compound; case; theory; remark; result
single Sn atom on freestanding 1T-ZrS₂ monolayer with two S vacancies at nearest sites on opposite faces; adsorption site, 46-atom periodic sheet; r2SCAN+rVV10; the spin state depends on the k-mesh; "HOMO energy relative to the vacuum level on the atom's side -5.05 eV; E_LUMO vs. vacuum level on the side with the atom -4.92 eV"
gas-phase dissociative ionization e⁻ + GeMe(OMe)2 → Ge(OMe)2⁺ (rearranged) + CH3 + 2 e⁻; -; ωB97M-V//ωB97X-D3(BJ); not checked against measurements; minimum energy thermochemically required for the reaction at 0 K 9.80 eV
tetragonal (P42/nmc) phase of Hf₀.₅Zr₀.₅O₂ doped with Mg on 3.12% of cation sites, with 1.56% of the O sites vacant for charge compensation; relaxed lattice parameters and positions (zero stress), one Zr₁₆Hf₁₅MgO₆₃ SQS, no configurational averaging; DFT-r2SCAN; "not checked against measurements; the cell is held, and may deform if free"; mean optical dielectric constant 4.84
dissociative ionization of gaseous Ru(CO)(N₂) by electron impact to give Ru(N₂) + CO⁺ + 2 e⁻; -; r2SCAN-D4//ωB97X-D3(BJ); not checked against measurements; minimum energy thermochemically required for the reaction at 0 K 16.38 eV